AlAs (space group F-43m), in biaxial tension in (110), equal strains in the plane, free along its normal by r²SCAN -> bond distance r_Al–As (bond with the largest elongation, ε<sub>biaxial</sub> = 22%) 3.058 Å